{"formula": "RhAgP2O8", "sg": "C2/m", "xc": "DFT (PBEsol)", "length of lattice vector a [Å]": 8.010, "b-axis length [Å]": 5.194, "unit-cell edge length c [Å]": 6.966}
{"formula": "Ta3Ge2", "sg": "P4/mbm", "case": "(100) face, 10.2 Å slab", "xc": "DFT (PBEsol)", "E_vac − EF [eV]": 4.48}
{"formula": "MgLaGa2Al", "sg": "I-4m2", "xc": "MACE-MPA-0 (machine-learned potential)", "frequency of the lowest Γ-point optical mode (negative values denote imaginary frequencies) [cm^-1]": 81.58}
{"formula": "V3Cr5", "sg": "P4/mmm", "xc": "DFT (PBEsol)", "electronic density of states near the Fermi level (within about 0.2 eV) [states/eV per atom]": 0.598, "Voigt–Reuss–Hill shear modulus [GPa]": 93.04, "E_Hill [GPa]": 248.4, "stiffness matrix element C11 [GPa]": 461.0, "stiffness matrix element C12 [GPa]": 152.4, "stiffness matrix element C13 [GPa]": 144.9}